Within r2SCAN ΔSCF on r2SCAN+rVV10 geometries, an I atom (in H2ISi; bonded to Si) of reacted SiH2I2 (split into H2ISi (on O) and I (on In)) on bare bixbyite In2O3(111) (coverage 0.56 per nm²) (remark: not checked against measurements; other products may be lower) is found to have a core-level I 3d5/2 binding-energy shift (relative to I bonded to Si in gaseous SiH2I2) of -0.47 eV, an initial-state part of the I 3d5/2 shift (relative to I bonded to Si in gaseous SiH2I2) of 0.84 eV and a final-state (screening) part of the I 3d5/2 shift (relative to I bonded to Si in gaseous SiH2I2) of -1.31 eV. Within r2SCAN ΔSCF on r2SCAN+rVV10 geometries, an I atom (bonded to Ti, and to 3 Mo of the surface; one of 2 alike) of intact adsorbed TiI4 on clean Mo(110) surface (θ = 0.89 nm⁻²) (remark: not checked against measurements; partly dissociated, with a bond stretched by over 18%; at best metastable, as a reacted form is lower) is found to have a core-level I 3d5/2 binding-energy shift (relative to I bonded to Ti in gaseous titanium tetraiodide, after adding the adsorbate-free surface's work function) of -1.13 eV, an initial-state part of the I 3d5/2 shift (relative to I bonded to Ti in gaseous titanium tetraiodide, after adding the adsorbate-free surface's work function) of 1.16 eV and a final-state (screening) part of the I 3d5/2 shift (relative to I bonded to Ti in gaseous titanium tetraiodide, after adding the adsorbate-free surface's work function) of -2.29 eV.